Computed values

Task: estimate the DFT-HSE06 result for the neutral Ba self-interstitial (Baᵢ) in Ba₃In₂O₅Se (P4/mmm) (supercell of 33 atoms).
Answer: calculated widest gap near the Fermi level 1.543 eV and calculated gap between filled and empty levels 0.774 eV

Q: What does DFT-PBEsol give for the neutral Mg self-interstitial (Mgᵢ) in Mg₂Cd₂S₃Se (Cm) (32-atom supercell, elemental reference states)?
A: The defect formation energy is 1.12 eV.

Task: estimate the DFT-HSE06 result for BaSr₂Te₂S (C2/c).
Answer: density 4.588 g/cm³, mean distance to the nearest neighbour 3.204 Å, lattice constant a 8.125 Å, lattice constant b 14.07 Å, lattice constant c 8.118 Å and β of the conventional cell 110.6 °

Q: What does SCAN+rVV10 give for Y2Sc3In3N8 (P-4m2)?
A: The calculated widest gap near the Fermi level is 0.617 eV and the calculated gap between filled and empty levels is 0.617 eV.

Q: What does DFT-r2SCAN give for the (001) facet of ZnAs₂ (P4₃2₁2) (4.8 Å thick film)?
A: The electron affinity is 3.52 eV.

Q: What does DFT-HSE06 give for Si-site Ga (GaSi) in La₂Fe₂GeSi (P4mm) (on 1 of 4 sublattice sites)?
A: The density of states within about 0.4 eV of the Fermi level is 0.651 states/eV per atom.

Q: What does DFT-HSE06 give for Au₂SiO₃ (Cc)?
A: The onset of strong absorption (10 per μm) is 3.872 eV, the reflectance at 589 nm is 15.07 %, the refractive index at 589 nm is 2.269, the extinction coefficient at 589 nm is 0.000, the refractive index at 193 nm is 1.993 and the extinction coefficient at 193 nm is 1.012.

Task: estimate the vdW-DF-C09 result for In₄Sb₄SeS₃ (Cm) (remark: doubtful: it includes the strain energy of another functional's geometry).
Answer: energy of mixing from InSbSe and InSbS in the Pm structure -0.056 meV/atom